Crystal  Case  Functional  Remark  Hafnium 4f7/2 ionisation energy referred to the adsorbate-free surface's vacuum level after calibration against a single measured line [eV]
hydroxylated monoclinic HfO2(-111), with 2.3 terminal OH and 2.3 bridging OH per nm²  surface Hf atom (bonded to 6 O, and to I of the adsorbate; 1.8 Å below the adsorbate-free surface's top heavy atom) beside the adsorbed product of the step O-H* + O-HfI3* → (O)2HfI2* + HI (earlier: HfI4 binds at O-H and loses I as HI), coverage 0.76 per nm²  HSE06 ΔSCF on r2SCAN+rVV10 geometries  its lab check passed, but had no case like this; its calibration, in a metal, may not carry over; the product may have lower forms; less sure for a transition metal in a compound  21.37